DFT results

At the r²SCAN+rVV10 level, S on O's site near the interface of amorphous HfO2 on monolayer WS2 (6.0 Å into the amorphous HfO2 from interface 1, at a site bonded to 3 Hf) (remark: one site in one model; one charge is only metastable; the same calculation in HSE06 missed its lab check) shows a CTL (+1/0) referenced to the VBM of single-layer WS₂ of -0.19 eV.